Calculated properties

Crystal	Space group	Theory	CIELAB lightness L*	a*	b* (CIELAB color)	Chroma (C*_ab)
tetragonal ZrPd4Au3	I4/mmm, tetragonal	r²SCAN	83	-2	2	3
Hf4ZnP	I422	r²SCAN	72	2	-1	2
rhombohedral BaLa2Ni	R3m, rhombohedral	r²SCAN	78	2	6	6
tetragonal Ti2TaRu	P4/mmm, tetragonal	r²SCAN	79	1	-4	4
orthorhombic Sc2Sn3	Fdd2, orthorhombic	r²SCAN	81	1	0.00	1
rhombohedral V6CN3	R3, rhombohedral	r²SCAN	80	2	1	2
Ba2Au4Ge5	Fmmm	r²SCAN	80	4	8	8
trigonal BiFeSbO6	P312, trigonal	r²SCAN+U	47	-9	-3	9
monoclinic La3Ni4In7	C2/m, monoclinic	r²SCAN	78	2	3	4
orthorhombic Ta3W	Cmmm, orthorhombic	r²SCAN	75	1	0.00	1
rhombohedral SrMgPdAg	R3m, rhombohedral	r²SCAN	84	-1	11	11
PtZnSn	Pnma	r²SCAN	85	1	22	22
Hf2V3W	R-3m	r²SCAN	83	-3	0.00	3
orthorhombic CaGa	Cmcm, orthorhombic	r²SCAN	79	5	4	6
Ni4Si	I4/m	r²SCAN	82	2	4	5
trigonal La3Al4Si6	P-3m1, trigonal	r²SCAN	73	-2	-2	2